First-principles data

Crystal  Symmetry  Functional  Remark  Result
triclinic C₁₇H₁₅NO₄  P1  HSE06  -  calculated direct band gap 3.52 eV; calculated SOC-corrected band gap 3.50 eV
trigonal DyGdCCl₂  P3m1  HSE06  4f levels left out  calculated direct band gap 1.31 eV
monoclinic SrBOF₃  P2₁/c  HSE06  -  calculated direct band gap 9.06 eV; calculated SOC-corrected band gap 8.90 eV
triclinic C₂₈H₂₈CoN₂O₆  P1̄  HSE06  -  calculated direct band gap 2.90 eV
orthorhombic CsH₃FPO₄  Pbca  HSE06  -  calculated direct band gap 7.49 eV; calculated SOC-corrected band gap 7.48 eV
YbWN3  C2/c  r2SCAN  -  calculated direct band gap 0.42 eV; calculated SOC-corrected band gap 0.33 eV
tetragonal Sn₃Rb₄Cl₁₀  I4/mmm  HSE06  -  calculated direct band gap 1.49 eV; calculated SOC-corrected band gap 1.25 eV; calculated lowest direct bandgap including spin-orbit interaction 1.25 eV
tetragonal AlGaBeSe₄  I4̄  HSE06  -  calculated direct band gap 2.80 eV; calculated SOC-corrected band gap 2.66 eV; calculated lowest direct bandgap including spin-orbit interaction 2.66 eV
BaPb2Br6  P-31m  HSE06  -  calculated direct band gap 4.07 eV; calculated SOC-corrected band gap 3.37 eV; calculated lowest direct bandgap including spin-orbit interaction 3.37 eV
Ba8PtSi2O14  C2/m  HSE06  -  calculated direct band gap 3.98 eV; calculated SOC-corrected band gap 3.87 eV; calculated lowest direct bandgap including spin-orbit interaction 3.90 eV
triclinic C₁₁H₁₁CaNO₇  P1̄  HSE06  -  calculated direct band gap 3.05 eV; calculated SOC-corrected band gap 3.05 eV
orthorhombic lithium dihydrogen phosphite (LiH₂PO₃)  Pna2₁  HSE06  -  calculated direct band gap 8.95 eV; calculated SOC-corrected band gap 8.95 eV